Simulation summary

Calculations on the (001) surface of In3Al8Sb12As (P1) with r2SCAN yield a specific surface energy of 0.47 J m⁻².
Calculations on the (010) surface of CsTmCdSe3 (Cmcm) with r2SCAN+rVV10 yield a specific surface energy of 0.33 J m⁻².
With r2SCAN, we obtain for the (2 2 1) surface plane of LaAl3 (Pm-3m) a specific surface energy of 0.55 J m⁻².
Calculations on the (0 1 7) surface plane of TaW2B4 (Immm) with r2SCAN yield a specific surface energy of 2.64 J m⁻².
With r2SCAN, we obtain for the (2 0 -1) surface plane of Sc5Cu2 (C2/c) a specific surface energy of 1.45 J m⁻².
Calculations on the (0 0 1) surface plane of La2Ir2Ga (C2/c) with r2SCAN yield a specific surface energy of 1.14 J m⁻².
Calculations on the (1 0 1) surface plane of Ta4NiAl (P4/nbm) (NM calculation) with r2SCAN yield a specific surface energy of 2.81 J m⁻².
Calculations on the (2 1 1) surface plane of VMo4Si3 (I4/mcm) with r2SCAN yield a specific surface energy of 2.54 J m⁻².
With r2SCAN, we obtain for the (0 0 1) surface plane of Fe4CoSi (P4/mmm) a specific surface energy of 2.26 J m⁻².
Calculations on the (011) surface of CuGeAsS (I212121) with r2SCAN yield a specific surface energy of 0.61 J m⁻².
Calculations on the (11-2) surface of Cu3In2GaSe6 (C2) with r2SCAN yield a specific surface energy of 0.44 J m⁻².
Calculations on the (10-11) surface plane of Ca7MnRu16O48 (P-31m) with r2SCAN (remark: may be polar) yield a specific surface energy of 0.94 J m⁻².